DFT results

At the RPA on RPBE's orbitals, for r²SCAN's lowest face level, ZrGaAl2 in I4/mmm shows an E_surf (RPA) of 1.64 J m-2.

At the RPA on RPBE's orbitals, for r²SCAN's lowest face level, Mo₂N (dimolybdenum nitride) in I4₁/amd shows an E_surf (RPA) of 2.17 J m-2.

According to RPA on RPBE's orbitals, for r²SCAN's lowest face, TiGaAl₂ intermetallic in I4/mmm has an E_surf (RPA) of 1.63 J m-2.

According to RPA on RPBE's orbitals, for r²SCAN's lowest face, antifluorite rubidium oxide has an E_surf (RPA) of 0.25 J m-2.

At the RPA on RPBE's orbitals, for r²SCAN+rVV10's lowest face level, tetragonal BaO2 in I4/mmm shows an E_surf (RPA) of 0.40 J m-2.

According to RPA on RPBE's orbitals, for r²SCAN+rVV10's lowest face, ZnO (zinc oxide) has an E_surf (RPA) of 1.15 J m-2.

At the RPA on RPBE's orbitals, for r²SCAN's lowest face level, ZnBeGe2N4 in I-4 shows an E_surf (RPA) of 2.24 J m-2.

At the RPA on RPBE's orbitals, for r²SCAN's lowest face level, NdB6 in Pm-3m shows an E_surf (RPA) of 1.74 J m-2.

At the RPA on RPBE's orbitals, for r²SCAN's lowest face level, PrAg2Al3 in P6/mmm shows an E_surf (RPA) of 1.33 J m-2.

According to RPA on RPBE's orbitals, for r²SCAN's lowest face, HoZrAl₄ intermetallic in F-43m has an E_surf (RPA) of 1.57 J m-2.

At the RPA on RPBE's orbitals, for r²SCAN's lowest face level, B19 WIr in Pmma shows an E_surf (RPA) of 3.17 J m-2.

At the RPA on RPBE's orbitals, for r²SCAN's lowest face level, calcium germanide (CaGe) in Cmcm shows an E_surf (RPA) of 0.63 J m-2.